Task: estimate the r2SCAN+rVV10 result for the band of the Si-O stretch of OH bonded to Hf and Si (mixed with the motion of the slab's own bonds; one mode per cell) at the reacting site after the step O-H* + HfCl4 → O-HfCl3* + HCl on α-cristobalite SiO2(101) surface with 4.9 single silanol groups per nm² (cell area 1.6 nm²) (remark: such values missed their lab check in r2SCAN+rVV10; the product may have lower forms; less sure, as it couples to atoms that were held).
Answer: harmonic wavenumber 829 cm-1 and harmonic wavenumber with D in place of H 809 cm-1

Task: estimate the GGA-PBEsol result for the band of the antisymmetric Mo-O stretch of O bonded to Mo (one mode per cell) at the reacting site after the step O-H* + MoO2Cl2 → O-MoO2Cl* + HCl on Si(100)-2×1 saturated with one OH and one H per dimer (OH groups aligned on one side of the row) (cell area 1.2 nm²) (remark: the product may have lower forms).
Answer: harmonic wavenumber 961 cm-1

Q: What does r2SCAN+rVV10 give for the band of the antisymmetric N-H stretch of weakly hydrogen-bonded NH2 bonded to Hf and Si (one mode per cell) at the reacting site before the step N-HfCl3* + NH3 → N-HfCl2(NH2)* + HCl (earlier: HfCl4 binds at N-H and loses Cl as HCl) on β-Si3N4(0001) with 6.0 NH2 and 6.0 NH per nm² (1.5 nm² cell) (remark: such values missed their lab check in r2SCAN+rVV10)?
A: The harmonic wavenumber is 3559 cm-1 and the harmonic wavenumber with D in place of H is 2623 cm-1.

Q: What does r2SCAN+rVV10 give for the band of the Si-H stretch of SiH bonded to three C (the higher in wavenumber of 2 such; 2 modes per cell) at the reacting site before the step SiH4(g) → SiH3* + H* (at two bonded surface atoms (bare Si and bare C)) on SiC(11-20) (4H polytype, otherwise H-capped) (cell area 1.1 nm²)?
A: The harmonic wavenumber (intensity-weighted mean) is 2197 cm-1, the anharmonic wavenumber (Morse estimate) is 2119 cm-1 and the harmonic wavenumber with D in place of H is 1580 cm-1.